## Ti₁₄MgO₂₅ (001) (space group C2/c), MgTi₄O₅-terminated, with 5 O beneath, from the bulk band edges
r2SCAN+U results
IP: 2.6 eV

## Ag₂B₂SeS₃ (space group C2), F substitutional on S (FS), on the 4c site with fractional coordinates (0.26, 0.22, 0.35)
r2SCAN with HSE06 band edges results
zero-phonon line for hole capture in charge state 0: 1.49 eV
reorganization energy for hole capture by the q = 0 defect: 0.48 eV
mean phonon energy of the q → q + 1 hole-capture transition with q = 0: 32 meV
crossing-point barrier for nonradiative multiphonon hole capture by the center in charge state 0: 0.53 eV
peak emission energy E_em for hole capture at charge 0 (if radiative): 1.01 eV
emission linewidth at room temperature for hole capture by the 0 charge state: 0.39 eV